Computed values

Task: estimate the DFT (PBEsol) result for Se substituting for N in Al6C3N2 [R-3m] (1 in 8).
Answer: substitutional energy 3.02 eV

Task: estimate the DFT (PBEsol) result for the Zn_Ga defect in HfZr2Ga2 [No. 127] (on 1 of 12 sublattice sites).
Answer: substitutional energy 1.11 eV

Q: What does PET-OMat-S (machine-learned potential) give for the As_Se defect (site 4 of 8) in Cu4Ga3AlSe8 [No. 1] (on 1 of 16 sublattice sites)?
A: The substitutional energy is 1.04 eV.

Q: What does r2SCAN meta-GGA give for Ge substituting for As (6-fold site) in BaAs2O6 [C2/c] (1 in 8)?
A: The substitutional energy is 0.69 eV.

Q: What does r2SCAN meta-GGA give for the Cd_Al defect (6-fold site) in Y3Ag2Al7 [No. 12] (on 1 of 21 sublattice sites)?
A: The substitutional energy is 0.64 eV.

Task: estimate the PET-OMat-S (machine-learned potential) result for the Zn_Si defect in NbSiSe [No. 129] (on 1 of 8 sublattice sites) (remark: doubtful: it includes the strain energy of another functional's geometry).
Answer: substitutional energy 0.61 eV

Task: estimate the SG4 result for the As_Te defect (site 1 of 4) in ZrSeTe [No. 8] (on 1 of 12 sublattice sites) (remark: doubtful: it includes the strain energy of another functional's geometry).
Answer: substitutional energy 0.92 eV

Q: What does rVV10 give for the Nb_Ta defect in Ta2WVS8 [No. 187] (on 1 of 6 sublattice sites)?
A: The substitutional energy is -0.05 eV.